Calculated properties

PET-OMat-S (machine-learned potential) predicts that zinc substituting for gallium (site 2 of 4) in Ga<sub>2</sub>AlN<sub>2</sub>P (#8) (1 of 8 replaced) has a substitutional energy of 0.49 eV.